Simulation summary

r²SCAN+rVV10 gives a shorted metal-ferroelectric-metal structure of Pca2_1 HfO2(001) with W(110) as top and bottom electrodes (8 cation planes thick, bcc W strained to fit the film, abrupt single-domain model, polarization counted from cubic fluorite, with 1/2 H added for each outermost cation at its top interface, polarized toward the top interface, at the interface that the polarization points toward) (remark: not checked against measurements) a greatest height of the film's O beyond its outermost cations of 0.87 Å.

DFT-PBEsol gives the band of the Si-O stretch of OH bonded to Si (mixed with the bend of OH bonded to Si; motion of the slab's own bonds; the higher in wavenumber of 2 such; one mode per cell) at the reacting site after the step O-H* + SiMe3(OEt) → O-SiMe2(OEt)* + CH4 on amorphous SiO2 surface model (OH coverage = 4.1 nm⁻²) (simulation cell of 1.5 nm²) (remark: not checked against measurements; one small patch, and a learned potential made the glass; the product may have lower forms) an infrared intensity (per cell, field normal to the surface) of 84 km/mol.

DFT-r2SCAN predicts that an O atom (bonded to 3 In and 1 Ga; 3.83 Å from the defect) at interstitial H (charge -1; as H on metal; nearest metals Ga at 1.7 Å, In at 2.2 Å, In at 2.8 Å, Ga at 2.9 Å and Ga at 3.1 Å) in amorphous In-Ga oxide (In:Ga = 2:1) (remark: not checked against measurements; a learned potential made the glass; the structure isn't a minimum in HSE06; usually not the lowest form at this charge; without the cell's charged background, about 0.2 eV higher per unit of positive charge; with the core hole its sign may differ) has an initial-state O 1s binding-energy shift (relative to its element's mean in the defect-free film) of -0.29 eV and an initial-state O 1s binding-energy shift (relative to the same atom without the defect) of -0.36 eV.

RPBE//r²SCAN+rVV10 gives the reaction O-H* + AlCl3 → O-AlCl2* + HCl (first ligand exchange) on hydroxylated α-Al2O3(0001) surface bearing 5.1 terminal OH and 5.1 bridging OH per nm² (simulation cell of area 1.37 nm²) (remark: not checked against measurements) a reaction energy (from the separated reactants to the separated products) of -0.68 eV.

r²SCAN+rVV10//rev-vdW-DF2 gives the reaction HCOOH* → HCOO* + H* on Rh(111) precovered with 1.3 hfac per nm² (1.57 nm² cell, hfac: hexafluoroacetylacetonate) (remark: the same calculation in rev-vdW-DF2 missed its lab check on clean surfaces' barriers; the slab's lower magnetic state isn't used; the clean surface's value is doubtful; the clean surface's cell may differ in width) an energy of the transition state less that on the clean surface, both relative to the gas of -0.12 eV.

RPBE on r²SCAN geometries gives substitutional Ge on the Ru site (Ge_Ru) in ruthenium monosilicide (space group Pm-3m, no. 221) (remark: not checked against measurements; may not be converged with the cell's size) a solution energy (against bulk Ge and bulk Ru) of 4.64 eV.

rev-vdW-DF2//r²SCAN+rVV10 predicts that the etch step CH3F(g) → CH3 (on 1 Sb) + F (on 1 Ga) (CH3F breaking its C-F bond) on clean GaSb(110) (in-plane cell area of 1.58 nm²) (remark: not checked against measurements) has an adsorption energy before reaction (negative if bound) of -0.31 eV and a reaction energy (from the separated reactants to the product) of -1.26 eV.

r²SCAN ΔSCF on r²SCAN+rVV10 geometries gives a C atom (bonded to 3 H and C; one of 2 alike) of intact adsorbed iPrOH on fluorinated anatase TiO2(101), with 5.2 terminal F and 5.2 bridging F per nm² (coverage 0.86 per nm²) (remark: not checked against measurements) a core-level C 1s binding-energy shift (relative to C bonded to 3 H and C in gaseous iPrOH, a mean over 2 such atoms) of 0.39 eV, an initial-state part of the C 1s shift (relative to C bonded to 3 H and C in gaseous iPrOH, a mean over 2 such atoms) of 1.52 eV and a final-state (screening) part of the C 1s shift (relative to C bonded to 3 H and C in gaseous iPrOH, a mean over 2 such atoms) of -1.13 eV.